HISS run on alpha-quartz silicon dioxide [P3₂21], iridium interstitial (Irᵢ), spin magnetic moments of 0 and 1 μB in charge states -1 and -2, respectively, metastable in charge state -2 (remark: one vibration describes it poorly; such values missed their lab check) finished: dimensionless Huang–Rhys coupling constant S for the defect relaxing in charge state -1 from its charge -2 geometry = 61, effective phonon energy ħΩ in charge state -1, along the -1/-2 configuration coordinate = 23 meV, effective phonon energy ħΩ in charge state -2, along the -1/-2 configuration coordinate = 24 meV, emission bandwidth at 0 K for hole capture by a center of charge -2 = 0.52 eV